Calculated properties

Co3Ni (Pmmn), (100) surface, 7.9 Å film by rev-vdW-DF2 → magnetization M 1.41 μB per atom
BaMn3As3 (P63/m), (0001) surface, 4.1 Å film by DFT-PBEsol → magnetization M 0.00 μB per atom